Calculated properties

Formula  Case  Method  Result
pair of neutral Sb and Pt atoms in vacuum  lowest state identified, spin-unrestricted SCF  scalar-relativistic r2SCAN  ⟨S²⟩ value at R = 0.4 Å 0.76; ⟨S²⟩ value at R = 0.45 Å 0.75; ⟨S²⟩ value at R = 0.5 Å 0.75; ⟨S²⟩ value at R = 0.6 Å 1.76; ⟨S²⟩ value at R = 0.7 Å 0.76; ⟨S²⟩ value at R = 0.8 Å 0.75
pair of neutral Ru and Pb atoms in vacuum  lowest state identified, spin-unrestricted SCF  scalar-relativistic r2SCAN  ⟨S²⟩ value at R = 0.9 Å 0.00; ⟨S²⟩ value at R = 1 Å 2.01; ⟨S²⟩ value at R = 1.1 Å 2.01; ⟨S²⟩ value at R = 1.2 Å 2.01; ⟨S²⟩ value at R = 1.3 Å 0.00; ⟨S²⟩ value at R = 1.4 Å 0.00
pair of neutral Tc and In atoms in vacuum  lowest state identified, spin-unrestricted SCF  scalar-relativistic r2SCAN  ⟨S²⟩ value at R = 0.35 Å 6.02; ⟨S²⟩ value at R = 0.4 Å 6.02; ⟨S²⟩ value at R = 0.45 Å 6.03; ⟨S²⟩ value at R = 0.5 Å 12.03; ⟨S²⟩ value at R = 0.6 Å 0.00; ⟨S²⟩ value at R = 0.7 Å 0.00
pair of neutral S and Ti atoms in vacuum  lowest state identified, spin-unrestricted SCF  scalar-relativistic r2SCAN  ⟨S²⟩ value at R = 0.15 Å 0.00; ⟨S²⟩ value at R = 0.2 Å 0.00; ⟨S²⟩ value at R = 0.25 Å 0.00; ⟨S²⟩ value at R = 0.3 Å 2.00; ⟨S²⟩ value at R = 0.35 Å 0.00; ⟨S²⟩ value at R = 0.4 Å 0.00